DFT results

rev-vdW-DF2 gives the reaction Ru(CH3)Cp(CO)2* + O* → Ru(CH2)Cp(CO)2* + OH* on Ru(0001) a C-H bond length in the transition state (breaking bond) of 1.44 Å, a r(H···O) of the newly forming bond in the transition structure of 1.27 Å, an imaginary frequency of the transition state (magnitude, rigid slab) of 1475 cm-1, a q<sub>ads</sub>(TS), net Bader charge of -1.53 e and an E<sub>ZPE</sub>(TS) − E<sub>ZPE</sub>(IS) of -0.17 eV.